Calculated properties

Formula  Symmetry  Case  Functional  Remark  Result
CaCO3-IIIb  P-1  neutral Ca vacancy (8-fold site), 40-atom cell  DFT-r2SCAN  -  total magnetization of the cell 2 μ_B; maximum local spin moment 0.198 μ_B
PdCuGaO4  Imma  neutral Pd vacancy, 28-atom cell  DFT-r2SCAN  doubtful  total magnetization of the cell 4 μ_B; maximum local spin moment 0.631 μ_B
Cd<sub>4</sub>Zn<sub>3</sub>Te<sub>7</sub> (cadmium zinc telluride)  R3m, No. 160  Tl at the Cd position (site 1 of 4), 1 of 12 replaced  r²SCAN+D4  doubtful  total magnetization of the cell 0.335 μ_B; maximum local spin moment 0.059 μ_B
cubic BaZrO3  Pm-3m  Ir substituting for Zr, 1 in 8  DFT-r2SCAN  -  total magnetization of the cell 1 μ_B; maximum local spin moment 0.531 μ_B
SrAl<sub>2</sub>S<sub>4</sub> (strontium aluminum sulfide)  Cccm, No. 66  Sn at the Al position, 1 of 12 replaced  DFT-r2SCAN  -  total magnetization of the cell 1 μ_B; maximum local spin moment 0.198 μ_B
Ga<sub>2</sub>SSe<sub>2</sub>  I4<sub>1</sub>md, No. 109  Ge at the Ga position, 1 of 12 replaced  DFT-r2SCAN  doubtful  total magnetization of the cell 0.333 μ_B; maximum local spin moment 0.055 μ_B
CrAlF<sub>6</sub> (chromium aluminum fluoride)  P-31c, No. 163  Hg at the Al position, 1 of 6 replaced  DFT-PBEsol  -  total magnetization of the cell 17 μ_B; maximum local spin moment 2.311 μ_B
MgCd<sub>3</sub>S<sub>2</sub>Se<sub>2</sub>  Amm2, No. 38  Sb at the Se position, 1 of 8 replaced  r²SCAN+D3(BJ)-ATM  doubtful  total magnetization of the cell 0.333 μ_B; maximum local spin moment 0.097 μ_B
Rb<sub>2</sub>SrCaAs<sub>2</sub> (rubidium strontium calcium arsenide)  P-4m2, No. 115  neutral Rb-on-Sr antisite defect, 24-site supercell  DFT-r2SCAN  -  total magnetization of the cell 1 μ_B; maximum local spin moment 0.168 μ_B
Ba<sub>2</sub>ScBiO<sub>6</sub> (barium scandium bismuth oxide)  R-3, No. 148  N at the O position, 1 of 18 replaced  DFT-r2SCAN  -  total magnetization of the cell 1 μ_B; maximum local spin moment 0.748 μ_B
alpha-TeO<sub>2</sub>  -  Ru at the Te position, 1 of 8 replaced  DFT-PBEsol  -  total magnetization of the cell 2 μ_B
orthorhombic perovskite ScAlO<sub>3</sub>  -  Te at the Al position, 1 of 8 replaced  DFT-PBEsol  -  total magnetization of the cell 1 μ_B; maximum local spin moment 0.147 μ_B
inverse spinel NiGa<sub>2</sub>O<sub>4</sub>  Imma, No. 74  P at the O position (next to 3 Ga and 1 Ni), 1 of 16 replaced  WC  not the ground state  total magnetization of the cell 7 μ_B; maximum local spin moment 1.569 μ_B
Zn<sub>2</sub>SSe  Pm, No. 6  Sb at the S position (site 1 of 3), 1 of 6 replaced  LDA+U  doubtful  total magnetization of the cell 0.331 μ_B; maximum local spin moment 0.080 μ_B
Be-Ti compound BeTi  Pm-3m, No. 221  neutral Ti-on-Be antisite defect, 64-site supercell  BEEF-vdW  doubtful: the moment doesn't fit the electron count, so bands are partly filled on this k-mesh  total magnetization of the cell 1.617 μ_B; maximum local spin moment 0.752 μ_B
KSrBr<sub>3</sub> (potassium strontium bromide)  R-3, No. 148  Se at the Br position, doped with 4.17% selenium  WC  -  total magnetization of the cell 1 μ_B; maximum local spin moment 0.360 μ_B